Simulation summary

formula  symmetry  system  functional  result
Na₂Nb₃S₆  R32  [0001] axis strained uniaxially by -1%  PET-MAD-S 1.6 (machine-learned potential)  strain energy per atom 0.590 meV/atom; uniaxial tensile stress (negative in compression) -0.965 GPa
Ti2Ag  I4/mmm  +3% uniaxial strain along [110]  PET-OMat-S (machine-learned potential)  strain energy per atom 3.106 meV/atom; uniaxial tensile stress (negative in compression) 1.705 GPa
PdPt₃Ge₄  Pm  ε_biax = +2.25% in the (010) plane  PET-OMAD-S (machine-learned potential)  strain energy per atom 6.977 meV/atom; avg. in-plane stress (+ = tension) 2.979 GPa
Ru₂CoNiSi₈  C2/m  +2% biaxial strain in (001), no Poisson relaxation  MACE-MPA-0 (machine-learned potential)  strain energy per atom 13.85 meV/atom; avg. in-plane stress (+ = tension) 7.522 GPa
CuInSe₂  P3m1  +2% biaxial strain in (0001), no Poisson relaxation  PBEsol  strain energy per atom 7.576 meV/atom; avg. in-plane stress (+ = tension) 2.514 GPa
ScAlO₃  C2/m  ε_biax = +0.8% in the (001) plane  PBEsol  strain energy per atom 1.323 meV/atom; avg. in-plane stress (+ = tension) 2.680 GPa
BaPbSn₂O₆  Amm2  ε_biax = -1% in the (001) plane  r2SCAN  strain energy per atom 2.830 meV/atom; avg. in-plane stress (+ = tension) -3.311 GPa
tetragonal SrZrO3  I4/mcm  -2% uniaxial strain along [110]  MACE-MPA-0 (machine-learned potential)  strain energy per atom 4.159 meV/atom; uniaxial tensile stress (negative in compression) -4.665 GPa